LaY5Nb2O14 [C2/m]; PBEsol (remark: doubtful: the cell and its end members may not have kept one structure); energy of mixing from La3NbO7 and Y3NbO7 in the Cmcm structure -17.14 meV/atom